Calculated properties

Compound; Case; Functional; Remark; log10(r/s⁻¹) for barrier crossing per vacant site from the gas at 1 Torr and 25 °C; log10(r/s⁻¹) for barrier crossing per vacant site from the gas at 1 Torr and 250 °C; log10(r/s⁻¹) for barrier crossing per vacant site from the gas at 1 Torr and 600 °C; log base 10 of the per-second reaction rate constant of the adsorbed species at 25 °C; log base 10 of the per-second reaction rate constant of the adsorbed species at 250 °C
amorphous SiO2 with 4.1 F per nm²; "etch step (*O)SiF3 + CF2(g) → SiF3-CF2-*O (CF2 inserting into the Si-O back bond; once the site has reacted with 2 HF), at a site with one Si that starts bonded to F at 1.56, F at 1.57, F at 1.57 and O at 1.60 Å, whose 1.60 Å bond breaks, 1.45 nm² cell"; transition-state theory on rev-vdW-DF2//r²SCAN+rVV10; "r2SCAN+rVV10 missed its lab check on barriers; one patch of a glass that a learned potential made; one site of one small amorphous model; the surface is metastable, as it has a lower form"; -11.7; -6.8; -4.1; -5.2; 0.9